Formula; Case; Method; Remark; Result
bare Ru(0001); "Cl atom (in Cl3OW; bonded to W, and to 2 Ru of the surface) of reacted WOCl4 (split into Cl3OW (on Ru) and Cl (on Ru)), coverage 0.99 per nm²"; RPBE ΔSCF on r2SCAN+rVV10 geometries; "not checked against measurements; other products may be lower"; core-level Cl 2p3/2 binding-energy shift (relative to Cl bonded to W in gaseous WOCl4, after adding the adsorbate-free surface's work function) -2.28 eV
polar orthorhombic (Pca21) ZrO₂ with Nb on 12.5% of the cation sites and N on 6.25% of the anion sites; stress-free, one quasi-random Zr28Nb4O60N4 cell; HSE06 on r2SCAN+rVV10 geometries; not checked against measurements; calculated band gap (counting any defect levels) 3.9 eV
amorphous SiO2 with 4.1 OH per nm²; "reaction Mo(CO)6 → Mo(CO)5* + CO at a full inhibitor layer of 2,2,6,6-tetramethyl-3,5-heptanedione (enol) (bound by Hthd + OH* → C11H19O2* + H2O; 1.4 per nm²), less one molecule per cell,, 1.45 nm² cell"; r2SCAN+rVV10; "not checked against measurements; one patch of a glass that a learned potential made; the slab has a lower form"; "reaction energy (from the separated reactants to the adsorbed products) 0.01 eV; reaction energy (from the separated reactants to the separated products) 0.28 eV"
gas-phase dissociation PGMEA⁻ (in loosely held pieces) → CH3OCH2CHCH3 + OAc⁻; parent molecule: 1-methoxy-2-propyl acetate; ωB97M-V//ωB97X-D3(BJ); "not checked against measurements; the ion is at best metastable"; dissociation energy at 0 K 0.46 eV
1T-HfS₂; substitutional H on the S site (H_{S}); HSE06; -; "distance from the H atom to its nearest neighbour, Hf (charge +1) 2.26 Å; displacement of the H atom from the lattice site (charge +1) 0.80 Å; distance from the H atom to its nearest neighbour, Hf (charge 0) 2.26 Å; displacement of the H atom from the lattice site (charge 0) 0.80 Å"
zinc-blende SiC; substitutional Te on the C site (Te_{C}), charge +2; HSE06 (partly with r2SCAN force constants) + T-matrix; "not checked against measurements; the defect's scattering is probably a little low; a weak resonance can come from the cell's size"; resonant phonon-scattering frequency 4.1 THz
Ge(100)-p(2×2) + 7.8 F/nm², adsorbed on the bare buckled-dimer surface; reaction 1/2 F2(g) → F(surface), 1.28 nm² cell; r2SCAN+rVV10; "this method missed its lab check on metals; a rebuilt layer, which a real surface needn't reach"; "mean reaction energy (from zero up to this coverage) -3.69 eV; mean reaction energy (from 6.2 per nm² up to this coverage) -3.47 eV"
amorphous HfF₄ (a-HfF₄); reaction Hf* + 4 F* + 3 Sn(acac)2(g) → Hf vacancy + HfF(acac)3(g) + 3 SnF(acac)(g) at a top Hf atom (originally bonded to 6 F), 1.39 nm² cell; RPBE//r2SCAN+rVV10; "r2SCAN+rVV10 missed its lab check on which materials etch; one site of one small amorphous model"; overall reaction energy per atom removed -0.01 eV
t-HfO₂:Mg (P42/nmc) with 3.12% Mg on the cation sublattice and 1.56% charge-compensating V_O on the O sublattice; clamped to the polar phase's (111) plane at 0% biaxial strain, in its own lowest orientation, one quasi-random Hf31MgO63 cell; HSE06 on r2SCAN+rVV10 geometries; "not checked against measurements; the tetragonal cell is distorted, and is tetragonal only on average"; "highest filled level relative to the polar Pca21 film's (aligned at the anions) -0.09 eV; lowest empty level relative to the polar Pca21 film's (aligned at the anions) 0.56 eV"
ZrO₂(1̄11) (monoclinic, clean surface); ordered monolayer of the sulfonic acid C18H38O3S (R-SO3H → RSO3* + H*, R = octadecyl, H* on a surface anion), 2.25 molecules per nm², 1 per cell; optB88-vdW on rev-vdW-DF2 geometries; not checked against measurements; reaction energy per molecule (from the uncoated surface and the gas, negative if favourable) -5.14 eV
the reaction cyclo[CH2CH2CH2CH2CH2CH2]* → cyclo[CH2CH2CH2CH2CH2CH]* + H* on Al-terminated Al3Ti(110); -; harmonic transition-state theory on optB88-vdW//rev-vdW-DF2; the same calculation in rev-vdW-DF2 missed its lab check on barriers; "log10 of the forward rate constant in s⁻¹ (200 °C) -3.8; log10 of the forward rate constant in s⁻¹ (300 °C) -1.0; log10 of the forward rate constant in s⁻¹ (400 °C) 1.0; log10 of the backward rate constant in s⁻¹ (300 °C, per site at unit coverages) 3.7; log10 of the reaction probability per collision from the gas (300 °C) -12.0"
polar orthorhombic (Pca21) ZrO2 with Y on 6.25% of the cation sites and Nb on 6.25% of the cation sites; stress-free, one quasi-random Zr28Y2Nb2O64 cell, uniform polarization reversal with oxygen crossing the cation planes, through Pbcm; r²SCAN; "the same calculation in r2SCAN+rVV10 missed its lab check; real films switch at far lower fields"; "intrinsic coercive field from the path's steepest slope (forward) 14.3 MV/cm; intrinsic coercive field from the path's steepest slope (backward) 14.2 MV/cm"
aqueous [Si(C₂H₃O₂)₂(OH)₂] complex; "tetrahedral, singlet, ligand bound by 2 carboxyl O; ligand, in any protonation state: acetate"; ωB97M-V/SMD//B3LYP-D4 with no outer waters; -; "intrinsic atomic orbital charge on Si 1.97 e; mean intrinsic atomic orbital charge per acetate ligand -0.52 e; mean intrinsic atomic orbital charge per hydroxide ligand -0.46 e; intrinsic atomic orbital charge on the most positive H 0.436 e"
gas-phase reaction ZrCp2Me2 + NH3 → ZrCpMe2(NH2) + CpH; -; PBE0-D3(BJ); "not checked against measurements; the barrier from the reactants' complex may be much higher"; "activation enthalpy at 298 K (one step, from separated reactants) 140.4 kJ/mol; activation entropy at 298 K and 1 bar (one step, from separated reactants) -139 J/(mol K)"
Al + Re system (two neutral atoms in free space); lowest electronic state found, relative to the separate atoms; scalar-relativistic MP2; "not checked against measurements; lacks spin-orbit coupling, which matters here"; "interaction energy (1.5 Å apart) 13.26 eV; interaction energy (1.6 Å apart) 8.273 eV; interaction energy (1.8 Å apart) 2.782 eV; interaction energy (2 Å apart) 0.572 eV; interaction energy (2.2 Å apart) -0.103 eV"
amorphous InGaZnO₄ generated with a cooling rate of 3 K/ps; "Zn atom (bonded to 4 O; 3.77 Å from the defect) at interstitial H (charge -1; as a hydroxyl; nearest metals Ga at 2.4 Å, Zn at 2.5 Å, Zn at 2.9 Å, Zn at 2.9 Å and Ga at 3.1 Å)"; r²SCAN; "not checked against measurements; a learned potential made the glass; metals trap two of the electrons, and in HSE06 such forms are almost never as stable as charge +1; without the cell's charged background, about 0.2 eV higher per unit of positive charge; with the core hole its sign may differ"; "initial-state Zn 1s binding-energy shift (relative to its element's mean in the defect-free film) 0.16 eV; initial-state Zn 1s binding-energy shift (relative to the same atom without the defect) 0.14 eV"